First-principles data

Crystal & Case & Method & Remark & Dissociation energy at 0 K [eV] \\
\hline
RuClBr$_3$⁺ → RuClBr$_2$⁺ + Br (gas phase) & - & ωB97M-V//ωB97X-D3(BJ) & not checked against measurements; a ground state's spin is unsure & 1.89 \\
gas-phase dissociation MoCpH2⁺ (rearranged) → MoCpH + H⁺ & - & ωB97M-V//ωB97X-D3(BJ) & not checked against measurements; a ground state's spin is unsure & 9.62 \\
gas-phase dissociation SiMe2(nPr)⁺ → SiMe(nPr)⁺ + CH3 & - & ωB97M-V//ωB97X-D3(BJ) & not checked against measurements & 4.20 \\
the gas-phase dissociation Cu(acac)(PH3)⁺ → Cu(PH3)⁺ + acac & acac: acetylacetonato & ωB97M-V//ωB97X-D3(BJ) & not checked against measurements; the double hybrid and the other functionals disagree & 2.83 \\